Computed values

DFT-PBEsol predicts that alpha-Ti3C2Si has a formation energy of -0.94 eV atom⁻¹.
PBE+D3 predicts that orthorhombic PbHgO2 [Pmma] has an average DOS within approximately ±0.2 eV of the Fermi level of 0.228 states/eV per atom.